Computed values

Calculations on VF4 (space group P21/c) with PBEsol+U yield a high-frequency relative permittivity of 2.57, a RI of 1.60, a birefringence of 0.079, a normal-incidence reflectance below the band gap of 0.054, an electronic polarizability αe of 5.84 Å³ per formula unit and a highest polar LO phonon frequency of 859 cm⁻¹. Calculations on Rb3Er(PO4)2 (space group P-3m1) with HSE06 yield a high-frequency relative permittivity of 2.58, a RI of 1.61, a birefringence of 0.030, a normal-incidence reflectance below the band gap of 0.054 and an electronic polarizability αe of 18.5 Å³ per formula unit. With HSE06, we obtain for MgZnTe2 (space group Pmn21) a high-frequency relative permittivity of 6.04, a RI of 2.46, a birefringence of 0.039, a normal-incidence reflectance below the band gap of 0.178 and an electronic polarizability αe of 18.4 Å³ per formula unit. With PBEsol+U, we obtain for Y3BiRu4O14 (space group R-3m) a high-frequency relative permittivity of 8.63, an ε0 − ε∞ of 17.5, a RI of 2.94, a birefringence of 0.261, a normal-incidence reflectance below the band gap of 0.242 and an electronic polarizability αe of 44.9 Å³ per formula unit. With HSE06, we obtain for LaMoO4Br (space group Pc) a high-frequency relative permittivity of 4.17, a RI of 2.04, a birefringence of 0.030, a normal-incidence reflectance below the band gap of 0.117 and an electronic polarizability αe of 14.4 Å³ per formula unit. Calculations on Gd3MoO7 (space group Pnma) with r2SCAN+U and HSE06 (remark: has imaginary modes) yield a high-frequency relative permittivity of 4.52, a RI of 2.12, a birefringence of 0.087, a normal-incidence reflectance below the band gap of 0.130, an electronic polarizability αe of 19.2 Å³ per formula unit and a highest polar LO phonon frequency of 814 cm⁻¹. With HSE06, we obtain for TaSeO5 (space group P1) a high-frequency relative permittivity of 3.33, a RI of 1.82, a birefringence of 0.071, a normal-incidence reflectance below the band gap of 0.085 and an electronic polarizability αe of 11.3 Å³ per formula unit. Calculations on Rh2S3 (space group R-3c) with HSE06 yield a high-frequency relative permittivity of 15.4, a RI of 3.92, a birefringence of 0.125, a normal-incidence reflectance below the band gap of 0.353 and an electronic polarizability αe of 16.1 Å³ per formula unit.